Crystal  Space group  Case  Method  Remark  Result
MgCu4In  F-43m  Fe substituting for Cu, 1 in 16  PBEsol  -  density of states within about 0.4 eV of the Fermi level 0.469 states/eV per atom; spin polarisation near the Fermi level -11.96 %; net spin moment of the cell 2.387 μB; largest spin moment on one atom 2.488 μB
GePtZr  Pnma, No. 62  (001) surface plane, film thickness 3.8 Å  LDA  -  density of states within about 0.2 eV of the Fermi level 0.986 states/eV per atom
MnNbO6Zn2  P1, No. 1  -  r²SCAN  -  net moment 0.4 μB/atom
CaNRh  P42/mmc, No. 131  neutral nitrogen vacancy, vs. pure elements, 24 atoms/cell  r²SCAN  -  defect formation energy 3.2 eV
SrCu2AsSb  P4/nmm  Bi substituting for Sb, 1 in 8  r²SCAN  -  density of states within about 0.4 eV of the Fermi level 0.342 states/eV per atom
CoCu  R-3m, No. 166  (11-20) surface plane, film thickness 3.7 Å  r²SCAN  -  work function 4.4 eV
Ca4Pd5Zr  P4/mmm, No. 123  (101) surface plane, film thickness 10.1 Å  r²SCAN  -  density of states within about 0.2 eV of the Fermi level 0.613 states/eV per atom
S3Se2Te3Zn8  Pm, No. 6  phosphorus at the selenium position (site 2 of 2), site fraction 1/4  SevenNet-0 (machine-learned potential)  -  substitution energy 1.2 eV
Co3Cu  R-3m, No. 166  (11-20) surface plane, film thickness 7.4 Å  PBEsol  -  work function 4.5 eV
HgS2Sn  R-3m, No. 166  (11-20) surface plane, film thickness 7.3 Å  rMS-RPBEl  -  electron affinity 3.8 eV
Ge4Ni2SrY  C2, No. 5  -  HSE06  -  density of states within about 0.4 eV of the Fermi level 0.303 states/eV per atom
AgAu2CoIn  P3m1, No. 156  (11-20) surface plane, film thickness 6.5 Å  r²SCAN  doubtful: the cells may differ in a second way, such as a distortion that only some of them made, so their differences needn't come from the stated change  surface energy 0.9 J/m2
Ga4InPSb4  R3m, No. 160  (11-20) surface plane, film thickness 4.3 Å  PET-OMat-S (machine-learned potential)  -  surface energy 0.3 J/m2
PdPt5B4  C2  -  HSE06  -  energy of formation -0.3 eV/atom
As4MgSr4Zn  Cm, No. 8  -  PBEsol  -  mean electron mass 0.12 m_e
Ni3AgSn2Sb  Cm  -  PBEsol  -  elastic Debye temperature 279.2 K